Computed values

| compound | case | method | remark | result |
|---|---|---|---|---|
| pair of neutral F and Mo atoms in vacuum | lowest electronic state found | scalar-relativistic r2SCAN | - | HOMO eigenvalue at an interatomic distance of 0.2 Å -2.84 eV; HOMO eigenvalue at an interatomic distance of 0.25 Å -2.92 eV; HOMO eigenvalue at an interatomic distance of 0.3 Å -2.98 eV; HOMO eigenvalue at an interatomic distance of 0.35 Å -3.02 eV; HOMO eigenvalue at an interatomic distance of 0.4 Å -3.04 eV; HOMO eigenvalue at an interatomic distance of 0.45 Å -3.03 eV |
| an isolated pair of neutral Si and Cu atoms | lowest electronic state found | scalar-relativistic r2SCAN | - | HOMO eigenvalue at an interatomic distance of 0.2 Å -3.93 eV; HOMO eigenvalue at an interatomic distance of 0.25 Å -3.36 eV; HOMO eigenvalue at an interatomic distance of 0.3 Å -3.23 eV; HOMO eigenvalue at an interatomic distance of 0.35 Å -2.96 eV; HOMO eigenvalue at an interatomic distance of 0.4 Å -4.56 eV; HOMO eigenvalue at an interatomic distance of 0.45 Å -5.99 eV |
| pair of neutral He and In atoms in vacuum | lowest electronic state found | scalar-relativistic r2SCAN | - | HOMO eigenvalue at an interatomic distance of 0.3 Å -5.29 eV; HOMO eigenvalue at an interatomic distance of 0.35 Å -5.24 eV; HOMO eigenvalue at an interatomic distance of 0.4 Å -5.24 eV; HOMO eigenvalue at an interatomic distance of 0.45 Å -5.23 eV; HOMO eigenvalue at an interatomic distance of 0.5 Å -5.21 eV; HOMO eigenvalue at an interatomic distance of 0.6 Å -5.10 eV |
| an isolated pair of neutral Na and Se atoms | lowest electronic state found | scalar-relativistic r2SCAN | - | HOMO eigenvalue at an interatomic distance of 0.5 Å -4.95 eV; HOMO eigenvalue at an interatomic distance of 0.6 Å -5.35 eV; HOMO eigenvalue at an interatomic distance of 0.7 Å -4.91 eV; HOMO eigenvalue at an interatomic distance of 0.8 Å -4.81 eV; HOMO eigenvalue at an interatomic distance of 0.9 Å -4.72 eV; HOMO eigenvalue at an interatomic distance of 1 Å -4.61 eV |
| pair of neutral Ru and In atoms in vacuum | lowest electronic state found | scalar-relativistic r2SCAN | - | HOMO eigenvalue at an interatomic distance of 0.35 Å -4.78 eV; HOMO eigenvalue at an interatomic distance of 0.4 Å -5.01 eV; HOMO eigenvalue at an interatomic distance of 0.45 Å -5.04 eV; HOMO eigenvalue at an interatomic distance of 0.5 Å -5.17 eV; HOMO eigenvalue at an interatomic distance of 0.6 Å -4.73 eV; HOMO eigenvalue at an interatomic distance of 0.7 Å -4.99 eV |
| pair of neutral Te and Xe atoms in vacuum | lowest electronic state found | scalar-relativistic r2SCAN | - | HOMO eigenvalue at an interatomic distance of 2.4 Å -5.02 eV; HOMO eigenvalue at an interatomic distance of 2.6 Å -5.09 eV; HOMO eigenvalue at an interatomic distance of 2.8 Å -5.17 eV; HOMO eigenvalue at an interatomic distance of 3 Å -5.20 eV; HOMO eigenvalue at an interatomic distance of 3.25 Å -5.28 eV; HOMO eigenvalue at an interatomic distance of 3.5 Å -5.35 eV |
| pair of neutral Co and Pb atoms in vacuum | lowest electronic state found | scalar-relativistic r2SCAN | - | HOMO eigenvalue at an interatomic distance of 0.8 Å -5.20 eV; HOMO eigenvalue at an interatomic distance of 0.9 Å -5.48 eV; HOMO eigenvalue at an interatomic distance of 1 Å -5.19 eV; HOMO eigenvalue at an interatomic distance of 1.1 Å -5.55 eV; HOMO eigenvalue at an interatomic distance of 1.2 Å -5.15 eV; HOMO eigenvalue at an interatomic distance of 1.3 Å -4.02 eV |
| pair of neutral Be and Hg atoms in vacuum | lowest electronic state found | scalar-relativistic r2SCAN | - | HOMO eigenvalue at an interatomic distance of 0.15 Å -5.83 eV; HOMO eigenvalue at an interatomic distance of 0.2 Å -5.91 eV; HOMO eigenvalue at an interatomic distance of 0.25 Å -5.97 eV; HOMO eigenvalue at an interatomic distance of 0.3 Å -5.81 eV; HOMO eigenvalue at an interatomic distance of 0.35 Å -5.53 eV; HOMO eigenvalue at an interatomic distance of 0.4 Å -5.35 eV |
| pair of neutral Ar and Ta atoms in vacuum | lowest electronic state found | scalar-relativistic r2SCAN | - | HOMO eigenvalue at an interatomic distance of 1.3 Å -3.50 eV; HOMO eigenvalue at an interatomic distance of 1.4 Å -3.46 eV; HOMO eigenvalue at an interatomic distance of 1.5 Å -3.50 eV; HOMO eigenvalue at an interatomic distance of 1.6 Å -3.49 eV; HOMO eigenvalue at an interatomic distance of 1.8 Å -3.70 eV; HOMO eigenvalue at an interatomic distance of 2 Å -3.92 eV |
| an isolated pair of neutral Se and Ru atoms | lowest electronic state found | scalar-relativistic r2SCAN | - | HOMO eigenvalue at an interatomic distance of 0.7 Å -4.73 eV; HOMO eigenvalue at an interatomic distance of 0.8 Å -4.80 eV; HOMO eigenvalue at an interatomic distance of 0.9 Å -4.73 eV; HOMO eigenvalue at an interatomic distance of 1 Å -4.65 eV; HOMO eigenvalue at an interatomic distance of 1.1 Å -4.21 eV; HOMO eigenvalue at an interatomic distance of 1.2 Å -3.96 eV |
| pair of neutral Ne and Cr atoms in vacuum | lowest electronic state found | scalar-relativistic r2SCAN | - | HOMO eigenvalue at an interatomic distance of 0.125 Å -6.02 eV; HOMO eigenvalue at an interatomic distance of 0.15 Å -5.50 eV; HOMO eigenvalue at an interatomic distance of 0.2 Å -4.16 eV; HOMO eigenvalue at an interatomic distance of 0.25 Å -3.98 eV; HOMO eigenvalue at an interatomic distance of 0.3 Å -4.23 eV; HOMO eigenvalue at an interatomic distance of 0.35 Å -4.59 eV |
| pair of neutral Si and Mn atoms in vacuum | lowest electronic state found | scalar-relativistic r2SCAN | - | HOMO eigenvalue at an interatomic distance of 0.45 Å -5.01 eV; HOMO eigenvalue at an interatomic distance of 0.5 Å -4.39 eV; HOMO eigenvalue at an interatomic distance of 0.6 Å -3.62 eV; HOMO eigenvalue at an interatomic distance of 0.7 Å -4.38 eV; HOMO eigenvalue at an interatomic distance of 0.8 Å -3.94 eV; HOMO eigenvalue at an interatomic distance of 0.9 Å -3.35 eV |
| an isolated pair of neutral Zr and Os atoms | lowest electronic state found | scalar-relativistic r2SCAN | - | HOMO eigenvalue at an interatomic distance of 0.35 Å -5.18 eV; HOMO eigenvalue at an interatomic distance of 0.4 Å -1.86 eV; HOMO eigenvalue at an interatomic distance of 0.45 Å -2.33 eV; HOMO eigenvalue at an interatomic distance of 0.5 Å -2.78 eV; HOMO eigenvalue at an interatomic distance of 0.6 Å -2.63 eV; HOMO eigenvalue at an interatomic distance of 0.7 Å -2.47 eV |
| pair of neutral Li and Zr atoms in vacuum | lowest electronic state found | scalar-relativistic r2SCAN | - | HOMO eigenvalue at an interatomic distance of 0.8 Å -4.51 eV; HOMO eigenvalue at an interatomic distance of 0.9 Å -4.45 eV; HOMO eigenvalue at an interatomic distance of 1 Å -4.35 eV; HOMO eigenvalue at an interatomic distance of 1.1 Å -4.26 eV; HOMO eigenvalue at an interatomic distance of 1.2 Å -4.14 eV; HOMO eigenvalue at an interatomic distance of 1.3 Å -4.01 eV |
| pair of neutral As and La atoms in vacuum | lowest electronic state found | scalar-relativistic r2SCAN | - | HOMO eigenvalue at an interatomic distance of 0.7 Å -3.38 eV; HOMO eigenvalue at an interatomic distance of 0.8 Å -2.90 eV; HOMO eigenvalue at an interatomic distance of 0.9 Å -3.14 eV; HOMO eigenvalue at an interatomic distance of 1 Å -3.02 eV; HOMO eigenvalue at an interatomic distance of 1.1 Å -2.58 eV; HOMO eigenvalue at an interatomic distance of 1.2 Å -2.22 eV |
| an isolated pair of neutral Mg and As atoms | lowest electronic state found | scalar-relativistic r2SCAN | - | HOMO eigenvalue at an interatomic distance of 0.2 Å -2.63 eV; HOMO eigenvalue at an interatomic distance of 0.25 Å -3.64 eV; HOMO eigenvalue at an interatomic distance of 0.3 Å -3.25 eV; HOMO eigenvalue at an interatomic distance of 0.35 Å -2.89 eV; HOMO eigenvalue at an interatomic distance of 0.4 Å -2.94 eV; HOMO eigenvalue at an interatomic distance of 0.45 Å -3.48 eV |
| pair of neutral In and Au atoms in vacuum | lowest electronic state found | scalar-relativistic r2SCAN | - | HOMO eigenvalue at an interatomic distance of 0.4 Å -5.80 eV; HOMO eigenvalue at an interatomic distance of 0.45 Å -5.97 eV; HOMO eigenvalue at an interatomic distance of 0.5 Å -5.60 eV; HOMO eigenvalue at an interatomic distance of 0.6 Å -2.07 eV; HOMO eigenvalue at an interatomic distance of 0.7 Å -3.42 eV; HOMO eigenvalue at an interatomic distance of 0.8 Å -4.50 eV |
| pair of neutral Se and Bi atoms in vacuum | lowest electronic state found | scalar-relativistic r2SCAN | - | HOMO eigenvalue at an interatomic distance of 0.8 Å -2.42 eV; HOMO eigenvalue at an interatomic distance of 0.9 Å -2.31 eV; HOMO eigenvalue at an interatomic distance of 1 Å -2.34 eV; HOMO eigenvalue at an interatomic distance of 1.1 Å -2.46 eV; HOMO eigenvalue at an interatomic distance of 1.2 Å -2.61 eV; HOMO eigenvalue at an interatomic distance of 1.3 Å -2.76 eV |
| pair of neutral B and Zn atoms in vacuum | lowest electronic state found | scalar-relativistic r2SCAN | - | HOMO eigenvalue at an interatomic distance of 0.1 Å -6.96 eV; HOMO eigenvalue at an interatomic distance of 0.125 Å -6.79 eV; HOMO eigenvalue at an interatomic distance of 0.15 Å -6.53 eV; HOMO eigenvalue at an interatomic distance of 0.2 Å -6.15 eV; HOMO eigenvalue at an interatomic distance of 0.25 Å -6.08 eV; HOMO eigenvalue at an interatomic distance of 0.3 Å -6.10 eV |
| pair of neutral Ne and Rh atoms in vacuum | lowest electronic state found | scalar-relativistic r2SCAN | - | HOMO eigenvalue at an interatomic distance of 1.8 Å -3.95 eV; HOMO eigenvalue at an interatomic distance of 2 Å -4.25 eV; HOMO eigenvalue at an interatomic distance of 2.2 Å -4.47 eV; HOMO eigenvalue at an interatomic distance of 2.4 Å -4.62 eV; HOMO eigenvalue at an interatomic distance of 2.6 Å -4.73 eV; HOMO eigenvalue at an interatomic distance of 2.8 Å -4.80 eV |
| pair of neutral Mg and Tc atoms in vacuum | lowest electronic state found | scalar-relativistic r2SCAN | - | HOMO eigenvalue at an interatomic distance of 1.8 Å -4.07 eV; HOMO eigenvalue at an interatomic distance of 2 Å -3.63 eV; HOMO eigenvalue at an interatomic distance of 2.2 Å -3.32 eV; HOMO eigenvalue at an interatomic distance of 2.4 Å -3.92 eV |
| an isolated pair of neutral Ge and Xe atoms | lowest electronic state found | scalar-relativistic r2SCAN | - | HOMO eigenvalue at an interatomic distance of 2.2 Å -3.99 eV; HOMO eigenvalue at an interatomic distance of 2.4 Å -4.08 eV; HOMO eigenvalue at an interatomic distance of 2.6 Å -4.17 eV; HOMO eigenvalue at an interatomic distance of 2.8 Å -4.26 eV; HOMO eigenvalue at an interatomic distance of 3 Å -4.35 eV |
| an isolated pair of neutral V and Rh atoms | lowest electronic state found | scalar-relativistic r2SCAN | - | HOMO eigenvalue at an interatomic distance of 1.2 Å -3.27 eV; HOMO eigenvalue at an interatomic distance of 1.3 Å -3.17 eV; HOMO eigenvalue at an interatomic distance of 1.4 Å -3.02 eV; HOMO eigenvalue at an interatomic distance of 1.5 Å -2.66 eV; HOMO eigenvalue at an interatomic distance of 1.6 Å -2.91 eV; HOMO eigenvalue at an interatomic distance of 1.8 Å -3.38 eV |
| pair of neutral Ne and Ti atoms in vacuum | lowest electronic state found | scalar-relativistic r2SCAN | - | HOMO eigenvalue at an interatomic distance of 0.125 Å -3.54 eV; HOMO eigenvalue at an interatomic distance of 0.15 Å -3.48 eV; HOMO eigenvalue at an interatomic distance of 0.2 Å -3.19 eV; HOMO eigenvalue at an interatomic distance of 0.25 Å -3.64 eV; HOMO eigenvalue at an interatomic distance of 0.3 Å -4.39 eV; HOMO eigenvalue at an interatomic distance of 0.35 Å -4.56 eV |
| pair of neutral V and Pb atoms in vacuum | lowest electronic state found | scalar-relativistic r2SCAN | - | HOMO eigenvalue at an interatomic distance of 2.2 Å -4.11 eV; HOMO eigenvalue at an interatomic distance of 2.4 Å -3.92 eV |
| an isolated pair of neutral Ar and Tl atoms | lowest electronic state found | scalar-relativistic r2SCAN | - | HOMO eigenvalue at an interatomic distance of 0.7 Å -2.69 eV; HOMO eigenvalue at an interatomic distance of 0.8 Å -2.59 eV; HOMO eigenvalue at an interatomic distance of 0.9 Å -2.63 eV; HOMO eigenvalue at an interatomic distance of 1 Å -2.72 eV; HOMO eigenvalue at an interatomic distance of 1.1 Å -2.80 eV; HOMO eigenvalue at an interatomic distance of 1.2 Å -2.82 eV |
| an isolated pair of neutral K and Lu atoms | lowest electronic state found | scalar-relativistic r2SCAN | - | HOMO eigenvalue at an interatomic distance of 1.3 Å -2.69 eV; HOMO eigenvalue at an interatomic distance of 1.4 Å -2.43 eV; HOMO eigenvalue at an interatomic distance of 1.5 Å -2.61 eV; HOMO eigenvalue at an interatomic distance of 1.6 Å -2.52 eV; HOMO eigenvalue at an interatomic distance of 1.8 Å -2.19 eV; HOMO eigenvalue at an interatomic distance of 2 Å -2.21 eV |
| pair of neutral Si and Tl atoms in vacuum | lowest electronic state found | scalar-relativistic r2SCAN | - | HOMO eigenvalue at an interatomic distance of 0.25 Å -3.70 eV; HOMO eigenvalue at an interatomic distance of 0.3 Å -3.48 eV; HOMO eigenvalue at an interatomic distance of 0.35 Å -2.78 eV; HOMO eigenvalue at an interatomic distance of 0.4 Å -2.35 eV; HOMO eigenvalue at an interatomic distance of 0.45 Å -2.14 eV; HOMO eigenvalue at an interatomic distance of 0.5 Å -2.09 eV |
| pair of neutral Br and Tc atoms in vacuum | lowest electronic state found | scalar-relativistic r2SCAN | - | HOMO eigenvalue at an interatomic distance of 0.7 Å -4.72 eV; HOMO eigenvalue at an interatomic distance of 0.8 Å -4.59 eV; HOMO eigenvalue at an interatomic distance of 0.9 Å -4.54 eV; HOMO eigenvalue at an interatomic distance of 1 Å -4.60 eV; HOMO eigenvalue at an interatomic distance of 1.1 Å -4.14 eV; HOMO eigenvalue at an interatomic distance of 1.2 Å -4.26 eV |
| pair of neutral O and Y atoms in vacuum | lowest electronic state found | scalar-relativistic r2SCAN | - | HOMO eigenvalue at an interatomic distance of 1 Å -2.58 eV; HOMO eigenvalue at an interatomic distance of 1.1 Å -2.71 eV; HOMO eigenvalue at an interatomic distance of 1.2 Å -2.87 eV; HOMO eigenvalue at an interatomic distance of 1.3 Å -3.06 eV; HOMO eigenvalue at an interatomic distance of 1.4 Å -3.27 eV; HOMO eigenvalue at an interatomic distance of 1.5 Å -3.48 eV |
| pair of neutral Y and La atoms in vacuum | lowest electronic state found | scalar-relativistic r2SCAN | - | HOMO eigenvalue at an interatomic distance of 0.35 Å -4.84 eV; HOMO eigenvalue at an interatomic distance of 0.4 Å -4.32 eV; HOMO eigenvalue at an interatomic distance of 0.45 Å -4.34 eV; HOMO eigenvalue at an interatomic distance of 0.5 Å -3.46 eV; HOMO eigenvalue at an interatomic distance of 0.6 Å -2.91 eV; HOMO eigenvalue at an interatomic distance of 0.7 Å -3.06 eV |
| an isolated pair of neutral Ne and Ba atoms | lowest electronic state found | scalar-relativistic r2SCAN | the basis may hold a barely bound electron too tightly | HOMO eigenvalue at an interatomic distance of 0.35 Å -0.49 eV |